Compound, System, Method, new Si-Si bond length in the product [angstrom], Length of the newly formed Cl-Si bond in the product [angstrom]
4H-SiC(0001) with all other sites capped by H, "reaction SiCl4(g) → SiCl3* + Cl* (dissociative adsorption) at two neighbouring top atoms (bare Si and bare Si), surface supercell of 0.98 nm²", r²SCAN+rVV10, 2.55, 2.07